At the rev-vdW-DF2//r²SCAN+rVV10 level, the reaction [C2F3O2]* + HfCl4 → Cl* + [C2F3O2]HfCl3* at a full inhibitor layer of CF3COOH (bound by CF3COOH → C2O2F3* + ½ H2; 6.3 per nm²) on bare ruthenium(0001) (in-plane cell area 1.57 nm²) (remark: not checked against measurements) shows a reaction energy from the separated reactants to the adsorbed products of -0.24 eV.
According to optB88-vdW//rev-vdW-DF2, the reaction Si2H6* → SiH3SiH2* + H* on Mo(110) precovered with 8.0 O per nm² (1.12 nm² cell) (remark: not checked against measurements; the layer rearranges into a higher form than its reference, and a lower one may exist; an adsorbate has partly split; an adsorbed state may be short-lived; it may split as it lands) has a surface reaction energy ΔE, each adsorbate in its own cell of -0.28 eV.